Calculated properties

vdW-DF3-opt2 gives α-TiAu a density of states within about 0.2 eV of the Fermi level of 0.528 states/eV per atom and a mean Fermi velocity of 4.235 10⁵ m/s.
GGA-PBEsol gives orthorhombic HfNbN (Pmn2₁) a longitudinal speed of sound in a polycrystal of 5.980 km/s, a transverse speed of sound in a polycrystal of 3.412 km/s and an elastic Debye temperature of 468.4 K.
HSE06 predicts that CdRhPdZn (F-43m) (remark: without LO-TO splitting) has a top optical phonon of 195 cm-1.
As measured, Mn3Ga (cubic D0_3, Fm-3m) has a saturation moment per atom of 0.133 μB (film, 300 K, on V-buffered MgO, possible atomic disorder). optB86b-vdW predicts that cubic Mn₃Ga (Fm-3m) has a net moment of 0.01 μB/atom.
SevenNet-0 (machine-learned potential) gives ScCo4Au (F-43m) (remark: without LO-TO splitting) a top optical phonon of 312 cm-1.
LDA gives tetragonal Nb₃IrPt₂ (P4/mmm) an energy of formation of -0.66 eV/atom.
GFN1-xTB (tight binding) predicts that monoclinic In₄AlGaN₆ (Pm) (uniaxial [100] strain of +1%) has a lowest optical phonon at the zone centre (negative if imaginary) of 61.84 cm⁻¹.
GGA-PBEsol predicts that tetragonal Cu₃AgCl₄ (I-42m) ((001) in-plane biaxial strain of -1.6%) has a volume of 19.9 Å³/atom.
B3LYP predicts that monoclinic Ba₃SrGe₂Te₈ (Pm) has a calculated band gap of 1.56 eV.
optB88-vdW predicts that tetragonal BaAg₂F₈ (I422) has a calculated smallest direct gap of 1.717 eV.
rVV10 predicts that trigonal CaMgVI₆ (P312) ((0001) in-plane biaxial strain of +1%) has a lowest optical phonon at the zone centre (negative if imaginary) of 42.43 cm⁻¹.
r2SCAN0 gives orthorhombic PtSiS (Pca2₁) (under 5 GPa pressure) a calculated smallest direct gap of 3.308 eV.